Simulation summary

Cs2Mo3O9(SeO3) [P63] | r²SCAN | shear modulus of elasticity 20.8 GPa | tensile modulus 54.0 GPa | ν 0.30 | crystal density 4.69 g/cm^3 | modulus of hydrostatic compression 35.9 GPa | universal anisotropic index 2.0
Cd(NO3)(OH)·H2O [Pbca] | r²SCAN + spin-orbit coupling | spin splitting of the valence band 0.00 meV | valence-band spin-splitting coefficient α 0.00 eV Å | CB spin splitting 0.00 meV | linear spin-splitting coefficient of the conduction band 0.00 eV Å
Ta₄CTe₈ [Pbam] | r²SCAN+rVV10 | electric field gradient Vzz at C -1.19 ×10²¹ V/m² | C quadrupolar asymmetry parameter ηQ 0.01
C14H6CaCuN2O8 [P21/c] | HSE06 | calculated band gap 3.71 eV
Dion–Jacobson layered perovskite CsBa₂Ta₃O₁₀ | r²SCAN | conduction-band density-of-states effective mass 0.86 m_e | electron effective density of states (Nc) at 300 K 2e+19 per cm³ | energy separation to the next conduction band 0.70 eV | effective mass (holes) 2.0 m_e | mh* (DOS) 3.6 m_e | valence band effective density of states Nv at 300 K 1.7e+20 per cm³
Ca₂Zn₃Bi₄ [Cmce] | r²SCAN+rVV10 | ε′(633 nm) 9.1 | absorptive part ε2 of the complex permittivity for 633 nm light 34
Ca2AuZnSn2 [P-6m2] | r²SCAN | λ at the reflectance dip 690 nm | reflectance at the dip minimum 52 %
Li₂PdSb [F4̄3m] | r²SCAN | reflectivity (450 nm) 21 % | reflectivity (550 nm) 5 % | reflectivity (633 nm) 66 % | reflectivity (650 nm) 74 %
Zr(AsO₄)F [C2/m] | GW (G0W0@r²SCAN) | calculated lowest direct bandgap 7.56 eV | Z_VBM 0.77 | QP renormalization factor Z_CBM 0.81 | calculated Eg^SOC 7.56 eV | calculated lowest direct energy gap with spin–orbit effects 7.56 eV
Hf6CoAs2 [P-62m] | r²SCAN | shear modulus of elasticity 88.0 GPa | tensile modulus 220 GPa | ν 0.25 | crystal density 12.7 g/cm^3 | modulus of hydrostatic compression 146 GPa | universal anisotropic index 0.12
C₁₁H₁₈N₄O₅SZn [P1̄] | r²SCAN+rVV10 shifted to the HSE06 gap | refractive index n at 42° from [010] (λ = 589 nm) 1.59 | index of refraction at 589 nm for light polarized 38° from the c-axis 1.69 | principal refractive index at 589 nm (10° from a) 1.76
RbNaGa₂Cl₈ [R3̄] | r²SCAN+rVV10 | mh* (ab plane) 13 m_e | hole mass parallel to the c-axis 15 m_e
Sc₄CO₃ [Pm3̄m] | r²SCAN | ε′(633 nm) -3.4 | absorptive part ε2 of the complex permittivity for 633 nm light 2.4
ScCo₂P₂ [P3̄m1] | r²SCAN | enthalpy of formation -0.93 eV/atom
Mg₅CuGa₄ [P4/mmm] | r²SCAN | L* value 93 | a* value 1 | CIELAB b* 7 | C* 7
Ta2W5Mo5 [C2/m] | r²SCAN | avg. Bader charge (Ta) 0.72 e | avg. Bader charge (W) -0.29 e | avg. Bader charge (Mo) 0.00 e
Mg6PtAg3 [P21/m] | r²SCAN | 5d-projected electron count per Pt site in the occupied bands 9.5 | platinum 5d band centre (filled states only, Fermi level at zero) -3.29 eV | 4d-projected electron count per Ag site in the occupied bands 9.9 | silver 4d band centre (filled states only, Fermi level at zero) -5.40 eV
La₂PtCu₃Al₄ [P4̄m2] | r²SCAN | electric field gradient Vzz at La 3.82 ×10²¹ V/m² | La quadrupolar asymmetry parameter ηQ 0.47 | magnitude of CQ(La) 19.0 MHz | highest pure quadrupole resonance frequency of lanthanum 3.98 MHz
C₃₀H₂₂Cl₄CuN₈O₄ [P1̄] | r²SCAN+rVV10 shifted to the HSE06 gap | calculated absorption onset relative to the band gap 0.47 eV | absorption threshold for vertical transitions at α = 10 μm⁻¹ 3.31 eV | direct contribution to the absorption coefficient at 589 nm 0.00 per μm | ideal PCE at 0.5 μm absorber thickness (direct transitions only) 4.5 %
MgCrO3 [Pnma] | r²SCAN+U | avg. Bader vol. (Mg) 4.7 Å³ | avg. Bader vol. (Cr) 6.7 Å³ | avg. Bader vol. (O) 11.6 Å³
C₈H₅BrCl₃N₃ [P2₁/m] | HSE06 | calculated band gap 3.18 eV
Zr₆RuZn₅ [Cmmm] | r²SCAN | unscreened Drude plasma frequency ħω_p 1.63 eV | minimum unscreened plasma energy over polarizations 1.39 eV | lowest plasmon energy 15.13 eV | percentage of solar radiation absorbed by an opaque slab 43 % | T_vis of a 10 nm film 18 % | spectral width of the hyperbolic regime 0.00 eV
SrPtUO₆ [P3̄1c] | r²SCAN | avg. Bader charge (Sr) 1.70 e | avg. Bader charge (Pt) 1.60 e | avg. Bader charge (U) 2.95 e | avg. Bader charge (O) -1.04 e
W₂Mn₂Fe₂GaAl [P4̄m2] | r²SCAN | ε′(633 nm) 3.3 | absorptive part ε2 of the complex permittivity for 633 nm light 25